Calculated properties

crystal	space group	theory	calculated minimum vertical band gap [eV]
HfSeH2	Pmn2_1	DFT (r2SCAN)	0.527